formula & symmetry & theory & net spin moment [μB per atom] \\
\hline
YbNi$_{4}$Si & Cmmm, #65 & GGA-PBE & 0.00 \\